DFT results

* 2H-carborundum, (11-20)-oriented surface, 9.3 Å film with H-terminated surfaces: PBE0@PBE computed band gap 4.50 eV; vs expt.: bulk SiC (2H, P63mc): band gap = 3.3 eV
* Zr<sub>4</sub>CN<sub>3</sub> [Pm-3m], Pb<sub>Zr</sub> center (next to 2 C and 4 N), 25% Pb doping: PBEsol density of states within about 0.4 eV of the Fermi energy 0.318 states/eV per atom
* Ge2Bi2S2Te3 [Cm]: LDA atomic volume 28.0 A^3/atom
* BiSbTe<sub>3</sub> [R3m], atomically thin sheet, layer count 2: LDA computed band gap 0.45 eV
* GaAlO<sub>3</sub> [R-3], (0001)-oriented surface, thickness t = 13.4 Å: PBE+D4 (remark: doubtful: it includes the strain energy of another functional's geometry) surface energy γ 1.37 J/m²
* SnSi<sub>2</sub>Ge<sub>3</sub> [P3m1], (11-20)-oriented surface, 6.1 Å film with H-terminated surfaces: WC (remark: doubtful: it includes the strain energy of another functional's geometry) surface energy γ relative to the bulk crystal and gas-phase H<sub>2</sub> 0.139 J/m²
* ordered NiGe<sub>0.5</sub>Si<sub>0.5</sub> [Pmm2]: MACE-MPA-0 (machine-learned potential) atomic volume 12.4 A^3/atom
* manganous sulfide [I-4m2], S<sub>i</sub> (q = 0) center, periodic cell with 32 atoms: PBE total spin magnetic moment of the cell 0.000 μB, largest local magnetic moment (spin contribution) 3.919 μB
* V<sub>4</sub>Co<sub>2</sub>Ni<sub>2</sub>SiGe<sub>3</sub> [Fmm2]: r²SCAN largest local magnetic moment (spin contribution) 0.861 μB
* Sc<sub>5</sub>InN<sub>6</sub> [P2/m], C<sub>N</sub> center (site 3 of 4), substituted fraction x = 1/12: PBEsol (remark: doubtful) total spin magnetic moment of the cell 0.142 μB, largest local magnetic moment (spin contribution) 0.049 μB
* CuAu-ordered In<sub>0.5</sub>Ga<sub>0.5</sub>P: PBEsol length of lattice vector a 3.988 Å, unit-cell parameter c 5.692 Å, volumetric mass density 4.522 g/cm^3, average distance from each atom to its closest neighbor 2.417 Å, average distance d<sub>avg</sub> from P to the 4 nearest atoms 2.451 Å
* Cd5Hg2ZnSe8 [P1], As substituting for Se (site 8 of 8), 1 in 16: r²SCAN length of lattice vector a 4.252 Å, unit-cell parameter b 8.245 Å, unit-cell parameter c 13.50 Å, avg. dopant–NN distance (4 neighbors) 2.583 Å, ΔV/V (per-atom volumes) -0.271 %
* L12 Mg<sub>3</sub>In: PBE density of states within about 0.4 eV of the Fermi energy 0.364 states/eV per atom
* InGaSbBi [R3m], (11-20)-oriented surface, thickness t = 4.5 Å: PBE+D3(BJ) valence band maximum below the vacuum level 4.61 eV
* PbHgS<sub>2</sub> [R3m]: PBEsol atomic volume 26.5 A^3/atom
* Y<sub>2</sub>Sc<sub>2</sub>InN<sub>5</sub> [R3m]: LDA computed width of the largest electronic gap close to E<sub>F</sub> 0.476 eV, computed highest occupied to lowest unoccupied eigenvalue gap 0.476 eV
* HfZr<sub>4</sub>C<sub>2</sub>N<sub>3</sub> [Cm], P<sub>C</sub> center (next to 2 Hf and 4 Zr), substituted fraction x = 1/6: r²SCAN density of states within about 0.4 eV of the Fermi energy 0.250 states/eV per atom
* ordered GaSe<sub>0.5</sub>S<sub>0.5</sub> [R3m]: HSE06@PBE computed lowest direct band-gap energy E<sub>dir</sub> 1.829 eV
* WGeSi [Cmcm], (001) surface, 11.6 Å film: PBEsol (remark: doubtful: it includes the strain energy of another functional's geometry) surface energy γ 2.22 J/m²
* WMoS2Te2 [Cm], sheet, 1 layer: rev-vdW-DF2 electron band mass 0.50 mₑ
* In<sub>2</sub>Al<sub>5</sub>Ga<sub>3</sub>Sb<sub>10</sub> [Pm]: PBEsol (remark: doubtful: the k-mesh, or the interpolation on it, may be too coarse) length of lattice vector a 7.605 Å, unit-cell parameter b 4.416 Å, unit-cell parameter c 18.10 Å, angle between the a and c axes of the conventional cell 97.89 deg
* Cu [Fm-3m], (110) surface, 7.5 Å film: LDA (remark: doubtful: it includes the strain energy of another functional's geometry) surface energy γ 2.32 J/m²; vs expt.: Cu (fcc, Fm-3m): mean surface energy = 1.7 J/m²
* Co<sub>3</sub>Ge<sub>2</sub> [P-6m2]: PBEsol atomic volume 12.5 A^3/atom
* ordered Ge<sub>0.25</sub>Si<sub>0.75</sub>O<sub>2</sub> [P-4], Ga<sub>Si</sub> center (site 2 of 2), substituted fraction x = 1/6: PBE unit-cell parameter c 7.687 Å, avg. dopant–NN distance (4 neighbors) 1.843 Å, ΔV/V (per-atom volumes) 3.024 %
* Au<sub>2</sub>PbP<sub>2</sub> [Cmcm], Cd<sub>Au</sub> center (2-fold site), substituted fraction x = 1/12: r²SCAN length of lattice vector a 3.273 Å, unit-cell parameter b 11.55 Å, unit-cell parameter c 11.27 Å, avg. dopant–NN distance (2 neighbors) 2.537 Å, ΔV/V (per-atom volumes) 0.867 %
* cadmium dichloride [R-3m], atomically thin sheet, layer count 4: r2SCAN+D3(BJ) energy of cleavage 0.21 J/m²
* fcc aluminium, (001)-oriented surface, thickness t = 4.0 Å: r²SCAN surface energy γ 1.13 J/m²; vs expt.: Al (Fm-3m): mean surface energy = 1.14 J/m² (at 23-32% of melting temperature, possibly oxidized surface, void annealing)
* ordered Hf<sub>0.25</sub>Zr<sub>0.75</sub>O<sub>2</sub> [Amm2]: PBE (remark: doubtful) direction-averaged hole mass m<sub>h</sub> (harmonic mean) 1.559 mₑ
* antifluorite K2PtCl6 [Fm-3m], (110) surface, 10.3 Å film: PET-OMat-S (machine-learned potential) surface energy γ 0.08 J/m²
* KMgP [Cmme], Ca<sub>K</sub> center, -4.5% biaxial strain in the (110) plane (indexed on the ordered cell), 1 in 8: LDA (remark: doubtful) total spin magnetic moment of the cell 0.214 μB, largest local magnetic moment (spin contribution) 0.026 μB
* ordered Ge<sub>0.5</sub>Si<sub>2.5</sub>N<sub>4</sub> [I-4], B<sub>Si</sub> center (site 2 of 2), substituted fraction x = 1/10: PBE substitution energy E<sub>sub</sub> 2.47 eV
* ScAlIn<sub>2</sub>O<sub>6</sub> [R3], Zn<sub>Al</sub> center, substituted fraction x = 1/4: r²SCAN substitution energy E<sub>sub</sub> 6.11 eV